Calculations on an In atom (bonded to 6 O; 3.48 Å from the defect) at an O vacancy holding one H (charge +1; as H on metal; the missing O was bonded to 2 In and 2 Zn; nearest metals Zn at 1.9 Å, In at 2.1 Å, Zn at 2.6 Å, In at 3.0 Å and In at 3.6 Å) in amorphous indium-zinc oxide (1:1 In:Zn) with HSE06 on r2SCAN geometries (remark: such values missed their lab check, which had only other elements; a learned potential made the glass; the sign means little, as η is near 1) yield a quadrupole coupling constant C_Q of ¹¹⁵In of -120 MHz.

With HSE06 on r2SCAN geometries, we obtain for an In atom (bonded to 6 O; 2.88 Å from the defect) at interstitial H (charge +1; as a hydroxyl; nearest metals In at 2.6 Å, In at 2.8 Å, In at 2.9 Å, In at 2.9 Å and In at 3.1 Å) in amorphous indium-zinc oxide (5:1 In:Zn) (remark: such values missed their lab check, which had only other elements; a learned potential made the glass) a quadrupole coupling constant C_Q of ¹¹⁵In of 141 MHz.

With DFT-r2SCAN, we obtain for an In atom (bonded to 6 O at 2.14 to 2.33 Å) in amorphous In-Ga-Zn oxide (In:Ga:Zn = 10:1:1) (defect-free, quenched sample 5) (remark: such values missed their lab check, which had only other elements; a learned potential made the glass) a quadrupole coupling constant C_Q of ¹¹⁵In of -136 MHz and an asymmetry parameter of the nuclear quadrupole interaction of 0.50.

Calculations on an In atom (bonded to 5 O at 2.09 to 2.17 Å) in amorphous In-Zn oxide (In:Zn = 2:1) (defect-free, quenched sample 4) with DFT-r2SCAN (remark: such values missed their lab check, which had only other elements; a learned potential made the glass) yield a quadrupole coupling constant C_Q of ¹¹⁵In of 247 MHz and an asymmetry parameter of the nuclear quadrupole interaction of 0.19.

Calculations on an In atom (bonded to 5 O at 2.06 to 2.20 Å) (the lower in coupling of 2 such) in amorphous In-Ga-Zn oxide (In:Ga:Zn = 3:2:1) (defect-free, quenched sample 8) with HSE06 on r2SCAN geometries (remark: such values missed their lab check, which had only other elements; a learned potential made the glass; the sign means little, as η is near 1) yield a quadrupole coupling constant C_Q of ¹¹⁵In of 183 MHz.

With HSE06 on r2SCAN geometries, we obtain for an In atom (bonded to 6 O at 2.14 to 2.45 Å) in amorphous In-Ga-Zn-O (In:Ga:Zn = 2:3:1) (defect-free, quenched sample 8) (remark: such values missed their lab check, which had only other elements; a learned potential made the glass) a quadrupole coupling constant C_Q of ¹¹⁵In of 220 MHz.

With DFT-r2SCAN, we obtain for an In atom (bonded to 5 O; to 6 O without the defect; 2.06 Å from the defect) at an O vacancy (charge +2; the missing O was bonded to 1 In and 2 Ga; nearest metals Ga at 1.8 Å, In at 2.1 Å, Ga at 2.6 Å, Ga at 3.2 Å and In at 3.3 Å) in amorphous In-Ga oxide (In:Ga = 1:2) (remark: such values missed their lab check, which had only other elements; a learned potential made the glass; includes a lasting rearrangement of the glass) a quadrupole coupling constant C_Q of ¹¹⁵In of -266 MHz and an asymmetry parameter of the nuclear quadrupole interaction of 0.89.

Calculations on an In atom (bonded to 5 O and 1 H; to 5 O without the defect; 2.02 Å from the defect) at interstitial H (charge -1; as H on metal; nearest metals In at 1.9 Å, In at 2.0 Å, In at 2.7 Å, In at 2.9 Å and In at 3.5 Å) in amorphous In-Ga-Zn-O (In:Ga:Zn = 4:1:1) with DFT-r2SCAN (remark: such values missed their lab check, which had only other elements; a learned potential made the glass; usually not the lowest form at this charge) yield a quadrupole coupling constant C_Q of ¹¹⁵In of -139 MHz and an asymmetry parameter of the nuclear quadrupole interaction of 0.27.

Calculations on an In atom (neighbours O at 2.11, 2.15, 2.23, 2.23, 2.29 and 2.36 Å; nearest metal Ga at 3.15 Å; 3.82 Å from the defect) at an O vacancy (charge +2; the missing O was bonded to 1 In, 1 Ga and 1 Zn; nearest metals Ga at 1.9 Å, Zn at 2.0 Å, In at 2.6 Å, Ga at 3.3 Å and Ga at 3.3 Å) in amorphous In-Ga-Zn-O (In:Ga:Zn = 2:1:2) with DFT-r2SCAN (remark: such values missed their lab check, which had only other elements; a learned potential made the glass; includes a lasting rearrangement of the glass) yield a quadrupole coupling constant C_Q of ¹¹⁵In of -135 MHz and an asymmetry parameter of the nuclear quadrupole interaction of 0.66.

With DFT-r2SCAN, we obtain for an In atom (bonded to 6 O at 2.10 to 2.24 Å) in amorphous indium-gallium oxide (2:1 In:Ga) (defect-free, quenched sample 3) (remark: such values missed their lab check, which had only other elements; a learned potential made the glass) a quadrupole coupling constant C_Q of ¹¹⁵In of 119 MHz and an asymmetry parameter of the nuclear quadrupole interaction of 0.30.

Calculations on an In atom (bonded to 6 O; 2.83 Å from the defect) at interstitial H (charge +1; as a hydroxyl; nearest metals Ga at 2.3 Å, Zn at 2.4 Å, Zn at 2.4 Å, Ga at 2.7 Å and Zn at 2.7 Å) in amorphous In-Ga-Zn-O (In:Ga:Zn = 1:3:2) with LAK on r2SCAN geometries (remark: such values missed their lab check, which had only other elements; a learned potential made the glass) yield a quadrupole coupling constant C_Q of ¹¹⁵In of -262 MHz.

With LAK on r2SCAN geometries, we obtain for an In atom (bonded to 6 O; 3.47 Å from the defect) at interstitial H (charge -1; as a hydroxyl; nearest metals Ga at 2.6 Å, Ga at 2.7 Å, Ga at 2.8 Å, Ga at 2.9 Å and Ga at 3.0 Å) in amorphous indium-gallium oxide (1:5 In:Ga) (remark: such values missed their lab check, which had only other elements; a learned potential made the glass; metals trap two of the electrons, and in HSE06 such forms are almost never as stable as charge +1; includes a lasting rearrangement of the glass) a quadrupole coupling constant C_Q of ¹¹⁵In of -176 MHz.

Calculations on an In atom (bonded to 4 O; to 5 O without the defect; 2.40 Å from the defect) at an O vacancy (charge +2; the missing O was bonded to 2 In and 1 Ga; nearest metals Ga at 1.8 Å, In at 2.4 Å, In at 2.6 Å, Zn at 3.2 Å and In at 3.5 Å) in amorphous In-Ga-Zn oxide (In:Ga:Zn = 5:1:6) with DFT-r2SCAN (remark: such values missed their lab check, which had only other elements; a learned potential made the glass) yield a quadrupole coupling constant C_Q of ¹¹⁵In of -218 MHz and an asymmetry parameter of the nuclear quadrupole interaction of 0.50.

Calculations on an In atom (bonded to 5 O; 3.11 Å from the defect) at interstitial H (charge +1; as a hydroxyl; nearest metals Zn at 2.4 Å, Zn at 2.5 Å, Zn at 2.5 Å, Zn at 2.6 Å and Zn at 2.6 Å) in amorphous indium-zinc oxide (1:5 In:Zn) with LAK on r2SCAN geometries (remark: such values missed their lab check, which had only other elements; a learned potential made the glass; includes a lasting rearrangement of the glass) yield a quadrupole coupling constant C_Q of ¹¹⁵In of -117 MHz.

With DFT-r2SCAN, we obtain for an In atom (bonded to 6 O; 3.43 Å from the defect) at an O vacancy holding one H (charge +1; as H on metal; the missing O was bonded to 3 In and 1 Ga; nearest metals Ga at 1.8 Å, In at 2.2 Å, In at 2.3 Å, In at 2.8 Å and Ga at 3.4 Å) in amorphous In-Ga oxide (In:Ga = 3:1) (remark: such values missed their lab check, which had only other elements; a learned potential made the glass; the sign means little, as η is near 1) a quadrupole coupling constant C_Q of ¹¹⁵In of -188 MHz and an asymmetry parameter of the nuclear quadrupole interaction of 0.92.

Calculations on an In atom (neighbours O at 2.08, 2.10, 2.14 and 2.30 Å; H at 1.88 Å; nearest metal In at 3.29 Å; 1.88 Å from the defect) at an O vacancy holding two H (charge +2; as one H on metal and a hydroxyl; the missing O was bonded to 3 In; nearest metals In at 2.2 Å, In at 2.3 Å, In at 2.4 Å, In at 3.2 Å and In at 3.2 Å) in a-In$_2$O$_3$ with HSE06 on r2SCAN geometries (remark: such values missed their lab check, which had only other elements; a learned potential made the glass) yield a quadrupole coupling constant C_Q of ¹¹⁵In of 380 MHz and an asymmetry parameter of the nuclear quadrupole interaction of 0.26.

With HSE06 on r2SCAN geometries, we obtain for an In atom (bonded to 6 O; 3.74 Å from the defect) at interstitial H (charge +1; as a hydroxyl; nearest metals Zn at 2.4 Å, Zn at 2.5 Å, Zn at 2.5 Å, Zn at 2.7 Å and In at 3.2 Å) in amorphous In-Ga-Zn-O (In:Ga:Zn = 1:1:4) (remark: such values missed their lab check, which had only other elements; a learned potential made the glass) a quadrupole coupling constant C_Q of ¹¹⁵In of 45 MHz.

With DFT-r2SCAN, we obtain for an In atom (neighbours O at 2.08, 2.11, 2.17, 2.18, 2.26 and 2.28 Å; nearest metal In at 3.09 Å; 2.71 Å from the defect) at interstitial H (charge +1; as a hydroxyl; nearest metals In at 2.7 Å, In at 2.8 Å, Zn at 2.9 Å, Zn at 2.9 Å and Ga at 3.1 Å) in amorphous In-Ga-Zn-O (In:Ga:Zn = 1:1:2) (remark: such values missed their lab check, which had only other elements; a learned potential made the glass) a quadrupole coupling constant C_Q of ¹¹⁵In of -100 MHz and an asymmetry parameter of the nuclear quadrupole interaction of 0.53.

Calculations on an In atom (with a share of the trapped electrons; neighbours O at 2.19, 2.27, 2.28 and 2.29 Å; nearest metal Zn at 2.55 Å; 2.57 Å from the defect) at interstitial H (charge -1; as a hydroxyl; nearest metals In at 2.6 Å, Zn at 2.7 Å, In at 2.7 Å, Zn at 2.9 Å and Zn at 2.9 Å) in amorphous indium-zinc oxide (1:3 In:Zn) with HSE06 on r2SCAN geometries (remark: such values missed their lab check, which had only other elements; a learned potential made the glass; it may ionize in a larger cell; metals trap two of the electrons, and in HSE06 such forms are almost never as stable as charge +1; includes a lasting rearrangement of the glass) yield a quadrupole coupling constant C_Q of ¹¹⁵In of -317 MHz and an asymmetry parameter of the nuclear quadrupole interaction of 0.46.

Calculations on an In atom (neighbours O at 2.10, 2.10, 2.11, 2.14 and 2.28 Å; nearest metal In at 3.11 Å; 2.84 Å from the defect) at an O vacancy (charge +2; the missing O was bonded to 2 In and 1 Zn; nearest metals Zn at 2.3 Å, In at 2.3 Å, In at 2.8 Å, In at 3.1 Å and In at 3.2 Å) in amorphous In-Ga-Zn-O (In:Ga:Zn = 2:1:3) with DFT-r2SCAN (remark: such values missed their lab check, which had only other elements; a learned potential made the glass) yield a quadrupole coupling constant C_Q of ¹¹⁵In of 328 MHz and an asymmetry parameter of the nuclear quadrupole interaction of 0.31.

With HSE06 on r2SCAN geometries, we obtain for an In atom (bonded to 6 O at 2.10 to 2.28 Å) in amorphous In-Ga-Zn oxide (In:Ga:Zn = 3:1:1) (defect-free, quenched sample 5) (remark: such values missed their lab check, which had only other elements; a learned potential made the glass) a quadrupole coupling constant C_Q of ¹¹⁵In of 166 MHz.

Calculations on an In atom (with a share of the trapped electrons; neighbours O at 2.10, 2.10, 2.21, 2.32 and 2.33 Å; nearest metal In at 2.89 Å; 2.29 Å from the defect) at an O vacancy (charge 0; the missing O was bonded to 3 In and 1 Zn; nearest metals In at 1.8 Å, Zn at 2.1 Å, In at 2.3 Å, In at 2.3 Å and Ga at 3.3 Å) in amorphous In-Ga-Zn-O (In:Ga:Zn = 2:1:1) with HSE06 on r2SCAN geometries (remark: such values missed their lab check, which had only other elements; a learned potential made the glass) yield a quadrupole coupling constant C_Q of ¹¹⁵In of 205 MHz and an asymmetry parameter of the nuclear quadrupole interaction of 0.74.

With LAK on r2SCAN geometries, we obtain for an In atom (with a share of the trapped electrons; neighbours O at 2.09, 2.19, 2.23 and 2.26 Å; nearest metal Zn at 2.94 Å; 1.9 Å from the defect) at an O vacancy (charge 0; the missing O was bonded to 1 In and 2 Zn; nearest metals Zn at 1.6 Å, Zn at 1.6 Å, In at 1.9 Å, Zn at 3.3 Å and Zn at 3.4 Å) in amorphous indium-zinc oxide (1:2 In:Zn) (remark: such values missed their lab check, which had only other elements; a learned potential made the glass) a quadrupole coupling constant C_Q of ¹¹⁵In of 322 MHz and an asymmetry parameter of the nuclear quadrupole interaction of 0.17.

With LAK on r2SCAN geometries, we obtain for an In atom (bonded to 5 O; 3.43 Å from the defect) at an O vacancy (charge +2; the missing O was bonded to 1 In and 2 Ga; nearest metals Ga at 1.9 Å, Ga at 2.1 Å, In at 2.4 Å, In at 3.4 Å and In at 3.6 Å) in amorphous In-Ga oxide (In:Ga = 1:1) (remark: such values missed their lab check, which had only other elements; a learned potential made the glass) a quadrupole coupling constant C_Q of ¹¹⁵In of -177 MHz.